Computed values

crystal, system, functional, remark, length of the breaking I-Si bond in the transition state [Å], "imaginary frequency of the transition state (magnitude, rigid slab) [cm-1]", Bader charge on the adsorbate in the transition state (net) [e], zero-point energy contribution to the forward activation barrier [eV]
SiH₂I₂* → SiH₂I* + I* on the Si-terminated C54 TiSi₂(111) surface with 5.9 I/nm² preadsorbed, 1.36 nm² surface supercell, rev-vdW-DF2, the layer has a lower arrangement that the search missed; the surface itself rearranges, 2.82, 32, -0.27, -0.03